Calculated properties

DFT-HSE06 predicts that In10Ge2O19 (Cmc21) has a heat of formation of -1.53 eV per atom.